DFT results

Compound; Case; Functional; Remark; Trap depth E_c − E_t (-/0) [eV]; Trap depth E_c − E_t (2-/-) [eV]; Trap level E_t − E_v (-/0) [eV]; Trap level E_t − E_v (2-/-) [eV]
interstitial O in amorphous InGaZnO4 (cooled at 270 K/ps); at a site where it rests at charge 0 as a peroxide ion, with O bonded to Zn at 1.94 Å, Zn at 1.98 Å, and O bonded to Zn at 1.93 Å, In at 2.15 Å; DD-PBE0; "a learned potential made the glass; not checked against measurements, and a related check on crystals missed; a single hole may be bound too weakly; one site in one model"; 1.07; 1.13; 2.27; 2.21